Computed values

Crystal; System; Functional; Remark; Adsorption energy of the intact molecule, negative when bound [eV]
amorphous Al2O3 surface with an OH density of 7.2 nm⁻²; "WCl5 adsorbed on a full inhibitor layer of bis(dimethylamino)dimethylsilane (bound by SiMe2(NMe2)2 + H* → SiC4H12N* + C2H7N; 1.8 per nm²), less one molecule per cell,, 1.11 nm² cell"; HSE06-D3(BJ)//r²SCAN+rVV10; "not checked against measurements; includes a rearrangement of the surface; one patch of a glass that a learned potential made; the slab has a lower form"; -2.11